Computed values

| Formula | Case | Theory | Remark | Result |
|---|---|---|---|---|
| NH₂-terminated α-cristobalite SiO₂(101) (4.9 groups per nm²) | reaction N-H* + InMe3 → N-InMe2* + CH4 (first ligand exchange), 1.63 nm² supercell | transition-state theory on HSE06-D3(BJ)//r²SCAN+rVV10 | r2SCAN+rVV10 missed its lab check on barriers; the surface is metastable, as it has a lower form | log10 of the rate constant of crossing the barrier in s⁻¹ (from the adsorbed state, 100 °C) -4.3; log10 of the rate constant of crossing the barrier in s⁻¹ (from the adsorbed state, 200 °C) -0.7; log10 of the rate constant of crossing the barrier in s⁻¹ (from the adsorbed state, 300 °C) 1.7; log10 of the rate constant of crossing the barrier in s⁻¹ (from the adsorbed state, 400 °C) 3.3 |
| otherwise clean Si(001)-2×1, with its top three layers of Ge | reaction Cl* + H* → HCl(g) (recombinative desorption) at neighbouring atoms of two dimers in one row (Ge-Cl and Ge-H), 2.36 nm² cell | transition-state theory on rev-vdW-DF2//r²SCAN+rVV10 | r2SCAN+rVV10 missed its lab check on barriers; a state with two lone dangling bonds may have a lower, spin-polarized form; the products lie above the transition state | log10 of the rate constant of crossing the barrier in s⁻¹ (400 °C) 5.3; log10 of the rate constant of crossing the barrier in s⁻¹ (600 °C) 7.0; log10 of the rate constant of crossing the barrier in s⁻¹ (800 °C) 8.1; log10 of the rate constant of crossing the barrier in s⁻¹ (1000 °C) 8.9 |
| (001)-(2×1) surface of Si, clean away from the reaction site | reaction SiH2* → SiH* + H* (decomposition of an adsorbed fragment; the group's H moves to a surface Si atom that is two bonds from its site) bridging the two atoms of one dimer (Si and Si), 2.36 nm² surface cell | transition-state theory on rev-vdW-DF2//r²SCAN+rVV10 | r2SCAN+rVV10 missed its lab check on barriers; the path was followed in a higher electronic state | log10 of the rate constant of crossing the barrier in s⁻¹ (400 °C) 5.9; log10 of the rate constant of crossing the barrier in s⁻¹ (600 °C) 7.5; log10 of the rate constant of crossing the barrier in s⁻¹ (800 °C) 8.6; log10 of the rate constant of crossing the barrier in s⁻¹ (1000 °C) 9.3 |